Compound & Symmetry & Case & Method & Result \\
\hline
BaIr8P4(110) surface & No. 87 & 22.0 Å slab & GGA-PBEsol & surface energy per unit area 2.1 J/m2 \\
Sn2Zr3Se8 & C2/m & (110) surface, 20.0 Å film & HSE & ionisation energy 5.6 eV \\
Mo10Si5P & No. 5 & neutral Mo vacancy (15-fold site), simulation box of 32 atoms & r²SCAN & density of states within about 0.4 eV of the Fermi energy 0.604 states/eV per atom \\
SrCu & No. 62 & neutral Sr interstitial, simulation box of 32 atoms & GGA-PBEsol & density of states within about 0.4 eV of the Fermi energy 0.586 states/eV per atom \\